Compound & Case & Method & Remark & Result \\
\hline
gaseous GaCl2(OCH2CF3) & name: dichloro(2,2,2-trifluoroethoxo)gallium & binary-encounter-Bethe (BEB) theory on Hartree-Fock orbitals with an ωB97M-V threshold & not checked against measurements & total electron ionization cross section at 12 eV 0.0617 Å² \\
gaseous MoH2Cl4 & name: tetrachlorodihydridomolybdenum & binary-encounter-Bethe (BEB) theory on G0W0 levels//ωB97X-D3(BJ) & not checked against measurements & total electron ionization cross section at 12 eV 0.379 Å²; total electron ionization cross section at 15 eV 2.82 Å²; total electron ionization cross section at 20 eV 7.87 Å²; total electron ionization cross section at 30 eV 14.2 Å²; total electron ionization cross section at 50 eV 18.9 Å²; total electron ionization cross section at 70 eV 19.7 Å² \\
gaseous Zn(OAc)2 & name: bis(acetato)zinc & binary-encounter-Bethe (BEB) theory on Hartree-Fock orbitals with an ωB97M-V threshold & not checked against measurements & total electron ionization cross section at 12 eV 0.158 Å²; total electron ionization cross section at 15 eV 0.922 Å²; total electron ionization cross section at 20 eV 3.51 Å² \\
gaseous ZnCl2(NHMe2) & name: dichloro(dimethylamine)zinc & binary-encounter-Bethe (BEB) theory on G0W0 levels//ωB97X-D3(BJ) & not checked against measurements & total electron ionization cross section at 12 eV 0.544 Å²; total electron ionization cross section at 15 eV 2.51 Å²; total electron ionization cross section at 20 eV 6.21 Å²; total electron ionization cross section at 30 eV 11.7 Å²; total electron ionization cross section at 50 eV 16.4 Å²; total electron ionization cross section at 70 eV 17.5 Å² \\
gaseous Ga(SiCl3)Cl2 & name: dichloro(trichlorosilyl)gallium & binary-encounter-Bethe (BEB) theory on G0W0 levels//ωB97X-D3(BJ) & not checked against measurements & total electron ionization cross section at 12 eV 0.160 Å²; total electron ionization cross section at 15 eV 2.65 Å²; total electron ionization cross section at 20 eV 8.11 Å²; total electron ionization cross section at 30 eV 15.2 Å²; total electron ionization cross section at 50 eV 20.8 Å²; total electron ionization cross section at 70 eV 21.7 Å² \\
gaseous HfH2F2 & name: difluorodihydridohafnium & binary-encounter-Bethe (BEB) theory on G0W0 levels//ωB97X-D3(BJ) & not checked against measurements & total electron ionization cross section at 12 eV 0.0761 Å²; total electron ionization cross section at 15 eV 0.756 Å²; total electron ionization cross section at 20 eV 2.33 Å²; total electron ionization cross section at 30 eV 4.57 Å²; total electron ionization cross section at 50 eV 6.46 Å²; total electron ionization cross section at 70 eV 7.10 Å² \\
gaseous OtBu & name: tert-butoxyl radical & binary-encounter-Bethe (BEB) theory on G0W0 levels//ωB97X-D3(BJ) & not checked against measurements & total electron ionization cross section at 12 eV 0.139 Å²; total electron ionization cross section at 15 eV 0.996 Å²; total electron ionization cross section at 20 eV 3.77 Å²; total electron ionization cross section at 30 eV 8.08 Å²; total electron ionization cross section at 50 eV 11.8 Å²; total electron ionization cross section at 70 eV 12.8 Å² \\
gaseous OsF4 & name: osmium tetrafluoride & binary-encounter-Bethe (BEB) theory on G0W0 levels//ωB97X-D3(BJ) & not checked against measurements; a ground state's spin is unsure & total electron ionization cross section at 12 eV 0.00735 Å²; total electron ionization cross section at 15 eV 0.203 Å²; total electron ionization cross section at 20 eV 1.67 Å²; total electron ionization cross section at 30 eV 4.62 Å²; total electron ionization cross section at 50 eV 7.66 Å²; total electron ionization cross section at 70 eV 8.92 Å² \\